According to r²SCAN with HSE06 band edges, interstitial Sm in RbSmO2 (R-3m) (remark: further charges may be stable) has a ZPL for capture of a valence-band hole (initial charge state +2) of 3.93 eV, a d_FC (hole capture, initial charge state +2) of 1.00 eV, a ⟨ħω⟩ (h⁺ capture, initial q = +2) of 43 meV, a HR factor S, lower limit (h⁺ capture, charge state +2) of 23.0, a classical hole capture barrier from the configuration coordinate diagram (initial charge +2) of 2.16 eV and an emission peak energy for radiative hole capture in charge state +2 of 2.93 eV. According to r²SCAN with HSE06 band edges, vanadium substituting for Ca in olivine-type calcium thiosilicate (Wyckoff position 4c at (0.23, 0.25, 0.48), growth conditions giving the defect its lowest formation energy) has a defect formation energy ΔH_D,q (q = +3, E_F = E_V) of -0.37 eV, a defect formation energy ΔH_D,q (q = +2, E_F = E_V) of -0.84 eV, a defect formation energy ΔH_D,q (q = +1, E_F = E_V) of -0.56 eV, a defect formation energy ΔH_D,q (q = 0, E_F = E_V) of 0.77 eV and a defect formation energy ΔH_D,q (q = -1, E_F = E_V) of 4.90 eV.